Simulation summary

Within r2SCANh, Ag16Al8Ga7S32Sb (space group P1, triclinic) (no spin) is found to have a theoretical band gap of 2.2 eV.
Within r2SCAN+rVV10, Ga4Sb2SnTe (space group I-4, tetragonal) is found to have a density of 5.49 g/cm³, an energy above competing phases of 26 meV/atom and a cohesive energy of 3.12 eV/atom.
Within the study of a defect (r2SCAN, against HSE06's band edges), chromium at the indium position in GeIn2N4Zn (space group I-42m, tetragonal) is found to have a defect's formation energy in mid-gap, under the growth that favours it of 0.02 eV.
CaSnSr (space group Pnma, orthorhombic) was studied in r2SCAN+rVV10, where its magnetic moment equals 0.0 μB per atom.
Within r2SCAN, La3BiO6 (space group P21/m) is found to have a volume of 16 Å³ per atom.
Ca3Ga4 (space group Immm, orthorhombic) was studied in r2SCAN, where its density equals 3.83 g/cm³, its energy above competing phases equals 12 meV/atom, its cohesive energy equals 3.07 eV/atom and its states at Fermi level equals 0.53 per eV per atom.
tin(IV) carbonate (space group Pa-3, cubic) was studied in r2SCAN, where its electronic permittivity by r2SCAN equals 2.87.
Within r2SCAN, Fe2O5Sr3 (space group Immm, orthorhombic) is found to have a shear modulus of 61 GPa and a Young's modulus of 154 GPa.